Computed values

With ωB97M-V/SMD//B3LYP-D4, we obtain for the first intermediate in the aqueous cleavage of the Zr-N bond of ZrF3-NHZr(OH)3 (a cluster model of the oxidised surface of a nitride of Zr) by H2O2 (keeping its O-O bond) (3 further explicit waters, etchant at 1 mol/L, a path on which the metal first binds the new group; at this point: with the bond whole and a new group other than water on the metal) a Zr-N Wiberg bond order (bond to the leaving group) of 0.41, an intrinsic atomic orbital charge on the central Zr of 1.84 e and an intrinsic atomic orbital charge on the leaving N of -0.98 e.

Calculations on the second transition state in the aqueous cleavage of the Zr-N bond of ZrF3-NHZr(OH)3 (a cluster model of the oxidised surface of a nitride of Zr) by HCl (3 further explicit waters, etchant at 1 mol/L, its parts already together, a path on which the metal first binds the new group; at this point: Zr-N breaks) with ωB97M-V/SMD//B3LYP-D4 yield a Zr-N Wiberg bond order (bond to the leaving group) of 0.05, an intrinsic atomic orbital charge on the central Zr of 1.82 e and an intrinsic atomic orbital charge on the leaving N of -0.95 e.

Calculations on the second transition state in the aqueous cleavage of the Zr-N bond of Zr(OH)3-NH2 (a cluster model of the oxidised surface of a nitride of Zr) by HF with H3O⁺ (3 further explicit waters, etchant at 1 mol/L, its parts already together, a path on which the metal first binds the new group; at this point: Zr-N breaks) with ωB97M-V/SMD//B3LYP-D4 yield a Zr-N Wiberg bond order (bond to the leaving group) of 0.11, an intrinsic atomic orbital charge on the central Zr of 1.78 e and an intrinsic atomic orbital charge on the leaving N of -0.85 e.

Calculations on the second transition state in the aqueous cleavage of the Zr-N bond of Zr(OH)3-NH2 (a cluster model of the oxidised surface of a nitride of Zr) by HF (3 further explicit waters, etchant at 1 mol/L, a path on which the metal first binds the new group; at this point: Zr-N breaks) with ωB97M-V/SMD//B3LYP-D4 yield a Zr-N Wiberg bond order (bond to the leaving group) of 0.07, an intrinsic atomic orbital charge on the central Zr of 1.79 e and an intrinsic atomic orbital charge on the leaving N of -0.84 e.